Simulation summary

Calculations on ordered In₀.₂₅Al₀.₇₅P₀.₅Sb₀.₅ (Cm) with DFT-r2SCAN yield an average volume per atom of 26.1 Å³ per atom.

Calculations on Mn substituting for Y in Y2C3N6 (C2/m) (25% Mn) with DFT-r2SCAN yield an a-axis length of 14.49 Å, a unit-cell parameter b of 3.668 Å, a lattice constant c of 5.210 Å, a doped-site bond distance d_avg, averaged over the 7 nearest neighbours of 2.289 Å and a volume change per atom of -3.013 %.

With DFT-PBEsol, we obtain for the As_Se defect (3-fold site) in a sheet of ordered BiSbSe₁.₅Te₁.₅ (1 in 6) (remark: doubtful) a WF of 5.21 eV.

With DFT (LDA), we obtain for the neutral V_Ag defect (site 4 of 5) in Au₅Ag₇ (Pmm2) (36-atom cell, Ag-rich) (remark: doubtful: it includes the strain energy of another functional's geometry) an energy of formation of 1.54 eV.

With DFT-r2SCAN, we obtain for the (101̄0) surface plane of SrMgAu₂Ga₂ (P3̄m1) (15.4 Å film) a surface energy σ of 1.16 J m-2.

With DFT-r2SCAN, we obtain for La₂SnGe₂ (P4/mbm) an a-axis length of 7.674 Å, a lattice constant c of 4.494 Å, a ρ of 6.799 g/cm³, an average nearest-neighbor distance ⟨d_NN⟩ of 2.883 Å and an average distance d_avg from Sn to the 4 nearest atoms of 3.075 Å.

With DFT-PBEsol, we obtain for the neutral Bᵢ defect in Ba₃Mg₄Au₄ (Immm) (33-atom cell, from the pure elements) an energy of formation of 2.01 eV.

With PBEsol+DMFT, we obtain for the Ir_Ru defect in HfRuCo₂B (P2/m) (1 in 6) a long-time d-shell moment in the paramagnet (maximum over sites) of 0.295 Bohr magnetons and a highest instantaneous on-site magnetic moment of the d electrons of 1.448 Bohr magnetons.

Calculations on the (1 0 0) surface plane of FrAgF₅ (C2/m) (4.4 Å film) with DFT-PBEsol yield a calculated band gap of 0.00 eV.

With rev-vdW-DF2, we obtain for the neutral V_Se defect (site 2 of 5) in TaW₃Se₅Te₃ (P3m1) (48-atom cell, from the pure elements) (remark: doubtful: it includes the strain energy of another functional's geometry) an energy of formation of 3.61 eV.

Calculations on the (101̄1) surface plane of YAlSi₂ (P3̄m1) (10.1 Å film) with r2SCAN+SOC yield an electronic density of states near the Fermi level (within about 0.2 eV) of 0.442 states/eV per atom.

With DFT-PBEsol, we obtain for FeRh₄ZnSn₂ (P4/mmm) a magnetic moment of 0.49 Bohr magnetons per atom.

With DFT-r2SCAN, we obtain for the (1 1 0) surface plane of Cu₂HgGeS₂Se₂ (Fmm2) (5.6 Å film) an average nearest-neighbor distance ⟨d_NN⟩ of 2.246 Å, a slab thickness d between the centres of the outermost atoms of 6.714 Å and a smallest interatomic separation of 2.106 Å.

Calculations on the (1 1 0) surface plane of ordered Hf₀.₂₅Ti₀.₇₅Si (Pmc2₁) (8.3 Å film) with DFT-HSE06 (remark: doubtful: it includes the strain energy of another functional's geometry) yield a surface energy σ of 2.38 J m-2.

Calculations on the Se_P defect in trimolybdenum phosphide (Mo₃P) (I4̄2m) (25% Se) with optB86b-vdW yield an electronic density of states near the Fermi level (within about 0.4 eV) of 0.746 states/eV per atom.

Calculations on the (1 0 0) surface plane of BaMnFeAs₂ (I4̄m2) (7.9 Å film) with HSE03 (remark: doubtful: it includes the strain energy of another functional's geometry) yield a surface energy σ of 0.77 J m-2.

Calculations on MgCu2O3 (Pmmn) with DFT-PBEsol yield a ΔH_f of -1.27 eV/atom.

With r2SCAN+rVV10, we obtain for cubic tin(II) telluride a ρ of 6.457 g/cm³, an average nearest-neighbor distance ⟨d_NN⟩ of 3.164 Å and an average distance d_avg from Sn to the 9 nearest atoms of 3.601 Å. In the lab, it shows a density of 6.45 g/cm³ (298 K).

Calculations on the (112̄0) surface plane of ordered In₀.₅Al₀.₅P₀.₇₅As₀.₂₅ (P3m1) (4.0 Å film) with DFT-r2SCAN yield an E_vac − E_CBM of 3.58 eV.

Calculations on the (0 1 0) surface plane of ordered In₀.₅Al₀.₅N (Pna2₁) (16.6 Å film) with DFT-PBEsol yield a surface energy σ of 1.88 J m-2.

With DFT-HSE06, we obtain for the neutral V_O defect (site 5 of 6) in a sheet of HBiSe₂O₆ (30-atom cell) (remark: doubtful) an E_vac − E_CBM of 2.21 eV.

Calculations on the (112̄0) surface plane of Hf₂InN (R3m) (4.8 Å film) with r2SCAN+SOC yield a WF of 3.69 eV.

Calculations on the (1 0 1) surface plane of Zr₄CoGa (P4/mcc) (8.3 Å film) with r2SCAN+rVV10 yield an electronic density of states near the Fermi level (within about 0.2 eV) of 1.160 states/eV per atom.

Calculations on the Sb_Sn defect (8-fold site) in Sr₅Sn₃ (Fmmm) (1 in 12) with r2SCAN+D3(BJ) (remark: doubtful: the moment doesn't fit the electron count, so bands are partly filled on this k-mesh) yield a total spin moment per cell of 0.750 Bohr magnetons and a highest spin magnetic moment among all atomic sites of 0.109 Bohr magnetons.